{"formula": "CsK2Rb2F5", "sg": "C2/m, No. 12", "case": "-1% uniaxial strain parallel to [001]", "xc": "HSE06 hybrid DFT", "calculated minimum direct energy gap [eV]": 7.795}
{"formula": "Rb2NaInI4", "sg": "P2/m", "case": "+1.5% biaxial strain in the (100) plane", "xc": "PBE0", "calculated bandgap energy [eV]": 4.16}